r2SCAN meta-GGA run on Y2Si [Cmcm, No. 63], (021) surface finished: E_surf = 1.05 J/m2
r2SCAN meta-GGA run on Ti3B3N [Cmcm] finished: atomic volume = 9.4 Å³ per atom
r2SCAN meta-GGA run on Ir2GaO6 [P-421m, No. 113] finished: shear modulus μ = 108 GPa, Young's modulus E = 284 GPa
r2SCAN+rVV10 run on Lu4Ca3O9 [R3, No. 146] finished: calculated band gap = 4.08 eV